Computed values

Formula  Symmetry  Case  Functional  Remark  Substitution energy E_sub [eV]
monoclinic Nb₂PdS₄Se₂  C2/m  substitutional gold impurity at the palladium site (Au_{Pd}), site fraction 1/5  TM  doubtful: it includes the strain energy of another functional's geometry  1.03
K2Na2SeTe  P4mm  Rb substituting for Na, 1 in 8  DFT (PBEsol)  -  0.62
rhombohedral Cd₇Se₆Te  R3m  substitutional copper impurity at the cadmium site (Cu_{Cd}) (site 5 of 7), site fraction 1/21  PET-OMat-S (machine-learned potential)  -  1.38
MgZnO2  Pmc21  P substituting for O (next to 3 Mg and 1 Zn), 1 in 16  MS-PBEl  doubtful: it includes the strain energy of another functional's geometry  6.59
monoclinic Cr₂ScRbO₈  C2/m  substitutional fluorine impurity at the oxygen site (F_{O}) (site 1 of 3), site fraction 1/24  HSE06 hybrid DFT  -  -1.34
SrZn2Al5  Immm  Cd substituting for Al (7-fold site), 1 in 20  r2SCAN meta-GGA  -  0.01
hexagonal TiS  P-6m2  substitutional molybdenum impurity at the titanium site (Mo_{Ti}), site fraction 1/18  DFT (PBEsol)  -  2.16
GeSb2Te4  R3m  In substituting for Sb (site 2 of 2), 1 in 8  optB88-vdW  doubtful: it includes the strain energy of another functional's geometry  -0.37
chalcopyrite GaCuSe₂  -  substitutional arsenic impurity at the gallium site (As_{Ga}), site fraction 1/8  DFT (PBEsol)  -  2.13
cubic Zn₂Ta₃N  P4₁32  substitutional selenium impurity at the nitrogen site (Se_{N}), site fraction 1/4  HSE06 hybrid DFT  doubtful: it includes the strain energy of another functional's geometry  4.13
MgCd2STe2  Cm  I substituting for Te (next to 2 Cd and 2 Mg), 1 in 12  SevenNet-0+D3(BJ) (machine-learned potential)  -  -0.67
YSeF  P21/m  Sb substituting for Se (site 4 of 4), 1 in 16  HSE06 hybrid DFT  doubtful: it includes the strain energy of another functional's geometry  3.84
tetragonal CuCoTi₂  P4mm  substitutional scandium impurity at the titanium site (Sc_{Ti}) (next to 2 Co, 4 Cu and 8 Ti), site fraction 1/16  SevenNet-l3i5 (machine-learned potential)  doubtful: it relaxed to a cell whose proportions differ from the given one's by over 8%  0.02
trigonal Sn₂S₃Te  P3m1  substitutional bromine impurity at the sulfur site (Br_{S}) (site 3 of 6), site fraction 1/18  vdW-DF2  doubtful: it includes the strain energy of another functional's geometry  -0.69
Ni3CuAl4  Pmmm  Ge substituting for Al (next to 8 Ni), 1 in 16  r²SCAN+SOC  -  1.29
rhombohedral NiB₄  R-3m  substitutional gallium impurity at the boron site (Ga_{B}) (7-fold site), site fraction 1/52  DFT (PBEsol)  -  1.31
tetragonal Au₂Nb₃  I4/mmm  substitutional molybdenum impurity at the gold site (Mo_{Au}), site fraction 1/10  DFT (PBEsol)  -  1.42
stannite-type SnCdCu₂Se₄  -  substitutional scandium impurity at the copper site (Sc_{Cu}), site fraction 1/10  PET-OMat-S+D3(BJ) (machine-learned potential)  -  -1.83
Ca2PdCuP2  P-6m2  Pt substituting for Pd, 1 in 4  optB86b-vdW  doubtful: it includes the strain energy of another functional's geometry  -0.27
orthorhombic Mn₃B₂O₆  Pnnm  substitutional fluorine impurity at the oxygen site (F_{O}) (site 2 of 2), site fraction 1/24  DFT (PBEsol)  not the ground state  1.53
gamma′-Ni3Al  Pm-3m  Pt substituting for Ni, 1 in 24  r2SCAN meta-GGA  -  -0.53
AlTa₃C₂ MAX phase  -  substitutional scandium impurity at the tantalum site (Sc_{Ta}) (3-fold site), site fraction 1/24  DFT (PBEsol)  doubtful  -0.18
RbGeFBr2  P21/m  Bi substituting for Ge, 1 in 6  DFT (PBEsol)  -  1.33
orthorhombic ZrI₂Cl  Amm2  substitutional sulfur impurity at the iodine site (S_{I}) (site 2 of 3), site fraction 1/16  HSE06+D3(BJ)  -  -0.16
tetragonal SnGa₂MgN₄  I-42m  substitutional germanium impurity at the tin site (Ge_{Sn}), site fraction 1/4  TM  doubtful: it includes the strain energy of another functional's geometry  -0.86
rhombohedral CoLaH₆  R-3m  substitutional zirconium impurity at the lanthanum site (Zr_{La}), site fraction 1/4  DFT (PBEsol)  -  2.56
Rh3NiAl4  P4/mmm  Co substituting for Rh (14-fold site), 1 in 12  r2SCAN meta-GGA  -  1.40
cubic RhZrMg₂  F-43m  substitutional tin impurity at the magnesium site (Sn_{Mg}) (next to 4 Mg and 4 Zr), site fraction 1/16  MACE-MPA-0 (machine-learned potential)  -  -0.38
tetragonal Rh₅Ru₄  I4/mmm  substitutional palladium impurity at the rhodium site (Pd_{Rh}) (next to 8 Rh and 4 Ru), site fraction 1/15  r2SCAN meta-GGA  -  0.22
GaSiTe4  I-4  Ge substituting for Ga, 1 in 8  PET-OMAD-S (machine-learned potential)  -  0.43
gamma-TeO₂  P2₁2₁2₁  substitutional yttrium impurity at the tellurium site (Y_{Te}), site fraction 1/8  r²SCAN+rVV10  doubtful: it includes the strain energy of another functional's geometry  -5.92
γ-Ta₂Ba₄O₉  P6₃/m  substitutional rhenium impurity at the tantalum site (Re_{Ta}), site fraction 1/4  r²SCAN+D3(BJ)  doubtful: it includes the strain energy of another functional's geometry  5.84